DFT results

With vdW-DF3-opt1, we obtain for Ga2Se2S (space group Cm) a mixing enthalpy with respect to Cmc21 Ga2S3 and Cmc21 Ga2Se3 of 11.17 meV atom⁻¹.